{"formula": "MgScZnGa", "sg": "Pmmm", "xc": "HISS", "min. optical phonon freq. at Γ (imag. as negative) [cm-1]": 83.54}
{"formula": "WTiSiN", "sg": "Pmm2", "xc": "r2SCAN meta-GGA", "electron-phonon coupling constant λ": 0.450, "electron mean free path at room temperature [nm]": 5.265}
{"formula": "CdHgZn₆Te₈", "sg": "P3m1", "xc": "GGA-PBEsol", "θ_D^el [K]": 197.0}
{"formula": "Na₂YAsO₄", "sg": "P2/m", "xc": "SevenNet-l3i5 (machine-learned potential)", "formation energy from the elements [eV/atom]": -1.93}
{"formula": "Hf₄Se₇S", "sg": "Cm", "xc": "r²SCAN+rVV10", "remark": "doubtful", "m_e* [m₀]": 0.56}
{"formula": "AuNCO", "sg": "P2₁/m", "xc": "r²SCAN+D3(BJ)", "theoretical band gap [eV]": 2.54}
{"formula": "Na2InGaSe4", "sg": "I-4", "xc": "r2SCAN meta-GGA", "unit-cell parameter a [Å]": 6.695, "c lattice constant [Å]": 10.14, "mass per unit volume [g/cm^3]": 3.994, "average nearest-neighbour interatomic distance [Å]": 2.554}
{"formula": "Ag2CuSbTe4", "sg": "I-42m", "xc": "GGA-PBEsol", "min. optical phonon freq. at Γ (imag. as negative) [cm-1]": 37.28}
{"formula": "KRbH2I4", "sg": "I422", "xc": "DFT-LDA", "average volume per atom [Å^3/atom]": 32.1}
{"formula": "TiW₂N₃", "sg": "R32", "xc": "GGA-PBEsol", "density of electronic states g(E) within roughly 0.4 eV on either side of the Fermi level [states/eV per atom]": 0.323}
{"formula": "ZrRhNiCu", "sg": "Pmmm", "case": "uniaxial strain ε = +4.5% along [001]", "xc": "HSE06 hybrid DFT", "density of electronic states g(E) within roughly 0.2 eV on either side of the Fermi level [states/eV per atom]": 0.147, "energy relative to the unstrained structure [meV atom⁻¹]": 14.71, "stress along the uniaxial loading direction (positive for tension) [GPa]": 7.101}
{"formula": "Hg2SSe", "sg": "P-4m2", "xc": "PET-OMat-S (machine-learned potential)", "formation energy from the elements [eV/atom]": -0.15}
{"formula": "TiZr₃Ga₂", "sg": "Fmm2", "case": "same cell size and shape as HfZr₃Ga₂", "xc": "r2SCAN meta-GGA", "electron-phonon coupling constant λ": 0.597, "electron mean free path at room temperature [nm]": 2.557}
{"formula": "LiCd2GaTe4", "sg": "I-42m", "case": "at 3 GPa", "xc": "GGA-PBEsol", "static dielectric constant ε_0": 10.5}
{"formula": "SrCaO2", "sg": "R-3m", "xc": "r2SCAN meta-GGA", "unit-cell parameter a [Å]": 3.526, "c lattice constant [Å]": 17.33, "mass per unit volume [g/cm^3]": 4.264, "average nearest-neighbour interatomic distance [Å]": 2.473, "minimum Ca–neighbor distance d_min [Å]": 2.449}
{"formula": "Nb₃Pd", "sg": "P4/mmm", "xc": "PBEsol+DMFT", "theoretical band gap [eV]": 0.00}